First-principles data

crystal  functional  result
Zr5Te6(10-11)/Pd(100)  r²SCAN+rVV10  work of separation 2.54 J m-2; d_min (film–substrate) 2.46 Å; contact potential -1.11 eV
Ag2SiS3(10-1)/hexagonal BN(0001)  r²SCAN+rVV10  work of separation 0.21 J m-2; d_min (film–substrate) 2.95 Å; interfacial dipole 0.41 eV
TaN-terminated ε-Fe2N-type Ta2N(10−11)/CuZn(110) interface  r²SCAN+rVV10  work of separation 2.47 J m-2; work of adhesion (capped at twice the metal surface energy) 2.47 J m-2; Young contact angle θY 58 degrees; interfacial separation 1.91 Å
Te(10-10)/Bi2O2S(021)  r²SCAN+rVV10  work of separation 0.29 J m-2; d_min (film–substrate) 3.04 Å; interfacial dipole 0.23 eV